Calculated properties

PbCl4 (C2/c) | DFT-HSE06 | calculated least direct gap: 2.94 eV
Cu2ZnGa (P-3m1) | DFT-r2SCAN | density: 8.05 g/cm³ | energy above competing phases: 15 meV/atom | cohesive energy: 3.12 eV/atom | states at Fermi level: 0.21 per eV per atom
rocksalt ScN | DFT-r2SCAN | density: 4.30 g/cm³ | cohesive energy: 6.59 eV/atom; vs measured: density = 4.34 g/cm³ (NaCl type, 298 K), cohesive energy = 6.7 eV per atom (rock-salt)
CrP2 (Pnnm) | DFT-r2SCAN | volume: 15.1 Å³/atom
tetragonal Cl4 Pd1 Tl2 (P4/mmm) | DFT-r2SCAN | electronic permittivity: 3.66 | lowest optical vibration at Γ: 33 cm⁻¹ | highest vibration at Γ, with the longitudinal shift: 324 cm⁻¹
rhombohedral As1 P1 Sr3 (R-3) | optB88-vdW | net magnetic moment: 0.00 μB/atom
tetragonal Ac1 Ni1 Si3 (I4mm) | DFT-r2SCAN | density: 6.84 g/cm³ | energy above competing phases: -9 meV/atom | cohesive energy: 5.02 eV/atom | states at Fermi level: 0.22 per eV per atom
NaCoP2S6 (P312) | r²SCAN+rVV10 | net magnetic moment: 0.00 μB/atom
K2GaNbS4 (I-42m) | DFT-HSE06 | calculated least direct gap: 2.15 eV
MgBe2Cl6 (C2) | r²SCAN+rVV10 | formation energy: -1.83 eV/atom
rhombohedral Li8 O6 Te1 (R-3) | DFT-r2SCAN | density: 3.34 g/cm³ | energy above competing phases: 134 meV/atom | cohesive energy: 3.92 eV/atom
LiBiSe2 (Fd-3m) | r²SCAN, of the electrons alone, at long wavelengths | birefringence: 0.000 | refractive index: 3.257